LaTa₄O₁₂ (No. 229), neutral oxygen vacancy, 34-atom host supercell, chemical potentials taken from the elemental phases by HSE06 hybrid DFT (remark: doubtful: it includes the strain energy of another functional's geometry) => formation energy E_f -1.15 eV
HfTaGe (No. 129) by PET-MAD-S 1.6 (machine-learned potential) => volume 18.2 Å3/atom
Ir₈Rh₂Co(001) (No. 12), 11.6 Å thick film by r²SCAN+rVV10 => DOS within ~0.2 eV of E_F 1.120 states/eV per atom, spin polarization near the Fermi level -7.11 %, largest local spin magnetic moment μ_spin 2.030 μB
CsAsF₄ (cesium tetrafluoroarsenate(III)) (No. 5), (100) facet, 19.0 Å thick film by BLYP => ionization energy 6.66 eV
ZrTiTe₃(010) (No. 11), 5.7 Å thick film by HSE06 hybrid DFT => electron affinity 4.58 eV
stannite Cu₂HgSiTe₄(100), 9.1 Å thick film by HSE06 hybrid DFT => calculated energy band gap 0.46 eV
LaPt₂Zn₂ (No. 139) by HSE12s => DOS within ~0.4 eV of E_F 0.373 states/eV per atom
Fr₄ZrTe₄ (No. 42) by DFT (PBEsol) => volume 51.3 Å3/atom
Au₂Ag₃In₂(100) (No. 12), 9.6 Å thick film by WC => DOS within ~0.2 eV of E_F 0.326 states/eV per atom
Sc₂PTe₂, ultrathin sheet by r2SCAN meta-GGA => DOS within ~0.4 eV of E_F 0.453 states/eV per atom
Mg4IrPtAl2 (P-6m2), Pd substituting for Pt, 1 in 4 by OFR2 => DOS within ~0.4 eV of E_F 0.458 states/eV per atom
SnZnSSe (No. 156), ultrathin sheet, 1-layer by DFT-LDA => cleavage energy 0.24 J/m2
Ca₄PtAu (No. 123) by r²SCAN+D3(BJ) => calculated energy band gap 0.00 eV
Ga₂SbAs (No. 65) by HSE06 hybrid DFT (remark: doubtful: two programs disagree under PBEsol) => volume 27.3 Å3/atom
Mo₂RuTe₄ (No. 2) by HSE06 hybrid DFT (remark: doubtful) => m_e* 0.83 m₀
HgSe (mercuric selenide) (No. 136), silver substitutional on mercury, 1 of 16 replaced by MACE-MPA-0+D3(BJ) (machine-learned potential) => substitution energy E_sub 0.24 eV
BaH2O7Br2 (C2/c), I substituting for Br, 1 in 4 by HSE06 hybrid DFT => calculated widest DOS gap near the Fermi level E_F 5.807 eV, calculated ε(lowest unoccupied) − ε(highest occupied) 5.807 eV
Mg₄Au₃In (No. 166) by r2SCAN meta-GGA => formation energy from the elements -0.48 eV/atom
Mg₆YAg₄ (No. 187), neutral magnesium vacancy (13-fold site), 33-atom host supercell, chemical potentials taken from the elemental phases by GAM (remark: doubtful: it includes the strain energy of another functional's geometry) => formation energy E_f 0.85 eV
BaMnRhP₂(100) (No. 119), 7.8 Å thick film by DFT (PBEsol) => magnetic moment 0.42 Bohr magnetons per atom
Hf2Ta3Nb2C7 (R-3m), Zr substituting for Ta (site 1 of 2), 11.1% Zr by r2SCAN meta-GGA => DOS within ~0.4 eV of E_F 0.266 states/eV per atom
Hf₄MoGe₃(101) (No. 140), 9.3 Å thick film by HSE06 hybrid DFT => E_vac − E_F 3.83 eV
RhNi₄(001) (No. 139), 8.7 Å thick film by r2SCAN meta-GGA => surface energy γ 2.57 J/m2
MgSc₂B₆ (No. 191) by r2SCAN meta-GGA => volume 9.9 Å3/atom